PET-OMat-S (machine-learned potential) predicts that SiGe in P3m1 has a formation energy of 0.0 eV per atom. HSE06 predicts that Ca3SiF2 in Cmcm has a formation energy of -2.2 eV per atom. r2SCAN+SOC predicts that Ta3Ga4 in Immm has a formation energy of -0.1 eV per atom. LDA gives GaAl2BP4 in P3m1 a formation energy of -0.3 eV per atom. MACE-MPA-0 (machine-learned potential) predicts that Hg2Be3S3Te2 in R3m has a formation energy of -0.3 eV per atom. RPA@r2SCAN gives Ti2PdN in R3m a formation energy of -1.1 eV per atom. LDA predicts that CsCaSbBr6 in P312 has a formation energy of -1.6 eV per atom. RPA@r2SCAN predicts that HfTeF2 in R3m has a formation energy of -2.5 eV per atom. PBEsol predicts that Ga2Al3As4Bi in R3m has a formation energy of -0.2 eV per atom. SCAN gives LuCuSe2 in R-3m (remark: doubtful: it includes the strain energy of another functional's geometry) a formation energy of -1.2 eV per atom. PBEsol gives TlMgScI2Br4 in C2 a formation energy of -1.5 eV per atom. r2SCAN gives CdZn3Se2STe in Cm a formation energy of -0.7 eV per atom. LAK gives Ba2V2O7 in C2/m (remark: doubtful: it includes the strain energy of another functional's geometry) a formation energy of -3.1 eV per atom. LDA predicts that MgHgPb2As3P in P1 (remark: doubtful: it includes the strain energy of another functional's geometry) has a formation energy of 0.0 eV per atom. PBEsol gives Li2HgSiS2Se2 in C2 a formation energy of -0.8 eV per atom. PET-OMAD-S (machine-learned potential) predicts that V3RuN in Pm-3m has a formation energy of -0.7 eV per atom. HSE06 gives MgTa3B8 in P6/mmm (remark: doubtful: it includes the strain energy of another functional's geometry) a formation energy of -0.6 eV per atom. PET-OMat-S (machine-learned potential) gives CaMnSn in P4/nmm a formation energy of -0.3 eV per atom. PBEsol predicts that Ca2PdPtH8 in C2/m has a formation energy of -0.5 eV per atom. SG4 gives Cd6Se3TeS2 in P31m a formation energy of -0.5 eV per atom. HSE06 gives Cd4SnTe5 in I4/mmm a formation energy of -0.4 eV per atom. r2SCAN+D3(BJ) predicts that BiGaSO6 in P312 has a formation energy of -1.4 eV per atom. PET-OMAD-S (machine-learned potential) predicts that Mg5CdSe6 in P31m has a formation energy of -1.1 eV per atom. SevenNet-0 (machine-learned potential) predicts that Y3AlSb4 in R3m has a formation energy of -0.5 eV per atom. PBEsol predicts that TaRuAl in Cmcm has a formation energy of -0.4 eV per atom. PBEsol predicts that Ba2CdTe2F2 in P-4m2 has a formation energy of -2.3 eV per atom. BEEF-vdW predicts that CuInSn in P4/nmm has a formation energy of 0.0 eV per atom. PET-OMAD-S (machine-learned potential) predicts that LaZrB4 in P6/mmm has a formation energy of -0.7 eV per atom. OFR2 predicts that Ta2GaC in R3m has a formation energy of -0.6 eV per atom. PBEsol gives Au5Ge in C2/m a formation energy of 0.0 eV per atom. HSE06 gives LaLuPS in R3m (remark: doubtful: it includes the strain energy of another functional's geometry) a formation energy of -2.0 eV per atom. PET-OMat-S (machine-learned potential) predicts that NaPS2 in C2/c has a formation energy of -0.6 eV per atom.